Simulation summary

PET-MAD-S 1.6 (machine-learned potential) gives N2 Nb1 Ta1 (space group #174) a second-order elastic constant C$_{44}$ of 187.8 GPa.